Computed values

Compound  System  Functional  Remark  EB(Nb 3d5/2) + Φ(adsorbate-free surface) − EB(Nb 3d5/2 of Nb bonded to 5 Cl in gas-phase NbCl5) [eV]
pristine NiAl(110)  Nb atom (bonded to 5 Cl, and to Ni of the surface) of intact adsorbed NbCl5, coverage 1.08 × 10¹⁴ cm⁻²  PBEsol ΔSCF on r2SCAN+rVV10 geometries  not checked against measurements; about the mean of a spin-split line; less sure for a transition metal in a compound  -5.22